DFT results

compound & space group & system & theory & remark & VBM depth below vacuum [eV] & measured \\
\hline
polar orthorhombic zirconia & - & (100) slab, 13.1 Å slab & r2SCAN+rVV10 & doubtful: the cells may differ in a second way, such as a distortion that only some of them made, so their differences needn't come from the stated change & 7.59 & - \\
wurtzite AlN & P63mc & (10-10) surface, 10.8 Å film & PBE+D4 & - & 5.60 & AlN (P63mc): ionisation energy = 9.5 eV (air-exposed epitaxial film, unchanged after sputter and anneal, synchrotron ARUPS) \\
ordered Sn$_{0.5}$Si$_{0.5}$O$_2$ & I4$_1$/amd, #141 & (110) slab, 9.3 Å slab & GGA-PBE & - & 7.89 & - \\
Hf4Se3S5 & Cm & sheet, 3 layers & r2SCAN+rVV10 & - & 6.22 & - \\
germanium diselenide & I$\bar{4}$2d, #122 & (110) slab, 8.5 Å slab & HSE06 & - & 6.81 & - \\
HfPtS4 & C2/m & sheet, 2 layers & HSE06@PBE & - & 6.66 & - \\
rutile hafnium oxide & P4$_2$/mnm, #136 & (110) slab, 13.5 Å slab & r²SCAN & - & 7.66 & - \\
GaInSeTe & R3m, #160 & sheet, 2 monolayers & PBE+D3(BJ) & doubtful & 4.80 & - \\
alpha-calcium fluoride & - & (111) slab, 18.8 Å slab & HSE06@PBE & - & 9.86 & CaF2 (Fm-3m): ionisation energy = 11.96 eV (printed as work function, Fermi energy plus half the gap) \\
GaAl4P5 & I-4m2 & (100) surface, 3.9 Å film & r²SCAN & - & 6.23 & - \\
lead selenide & Cmcm, #63 & sheet, 2 monolayers & GGA-PBEsol & - & 4.49 & - \\
ordered Mg$_{0.5}$Cd$_{0.5}$Cl$_2$ & C2/m, #12 & sheet, thickness 1 layer & r²SCAN & - & 8.30 & - \\
ordered CdS$_{0.5}$Te$_{0.5}$ & P3m1, #156 & (11$\bar{2}$0) slab, 8.7 Å slab & GGA-PBE & - & 5.54 & - \\
alpha-quartz SiO2 & P3221 & (0001) surface, 5.5 Å film & LDA & - & 8.29 & SiO2 (amorphous): ionisation energy = 9.4 eV \\
ZnMg$_2$O$_3$ & - & (10-10) film, slab thickness ca. 10 Å, Miller indices {211} referred to the underlying cubic lattice & PBE+D3 & - & 4.08 & - \\
GaBP$_2$ & R3m, #160 & (11$\bar{2}$0) slab, 3.5 Å slab & r²SCAN & - & 5.87 & - \\
ordered Ga$_{0.25}$Al$_{0.75}$N & Cm, #8 & (010) slab, 6.3 Å slab & LDA & - & 6.12 & - \\
InSc$_2$Y$_2$N$_5$ & I4/mmm, #139 & (110) slab, 9.5 Å slab & LDA & - & 3.84 & - \\
ZrPtS2Se2 & Pm & sheet, 2 layers & PBE0@PBE & doubtful & 6.32 & - \\
rocksalt gallium nitride & - & (001) slab, 8.4 Å slab & GGA-PBE & - & 4.67 & GaN (P63mc): ionisation energy = 7.5 eV (p-type; sum of electron affinity and band gap) \\
rucklidgeite (Bi$_2$PbTe$_4$) & - & sheet, 2 monolayers & rev-vdW-DF2 & - & 5.20 & - \\
zirconium germanate & I$\bar{4}$m2, #119 & (100) slab, 3.8 Å slab & GGA-PBEsol & - & 7.78 & - \\
In$_3$PAsSb & Imm2, #44 & (100) slab, 8.7 Å slab & r²SCAN & - & 4.90 & - \\
scandium tantalate & Cmmm, #65 & (100) slab, 10.1 Å slab & GGA-PBE & - & 6.31 & - \\
Al$_2$GaIn$_2$As$_5$ & R3m, #160 & (11$\bar{2}$0) slab, 6.2 Å slab & PBEsol+D3(BJ) & - & 5.08 & - \\
zinc-blende InSb & F-43m & (110) surface, 4.6 Å film & LDA & - & 4.96 & ionisation energy = 4.77 eV (single crystal, (110) face, photoelectric threshold) \\
CsCl-type cesium hydride & - & (110) slab, 5.4 Å slab & GGA-PBE & - & 2.84 & - \\
boron nitride & Fmm2, #42 & sheet, 4 monolayers & rev-vdW-DF2 & - & 5.86 & - \\
Sb$_2$Se$_2$Te & R3m, #160 & sheet, 2 monolayers & HSE03 & doubtful & 4.68 & - \\
rhombohedral antimony triiodide & - & sheet, 2 monolayers & HSE06 & - & 6.54 & - \\
α-PbO2-type tin dioxide & - & (001) slab, 13.1 Å slab & GGA-PBE & - & 7.10 & SnO2 (P42/mnm): ionisation energy = 7.9 eV \\
silicon carbide & - & sheet & LDA & - & 5.33 & - \\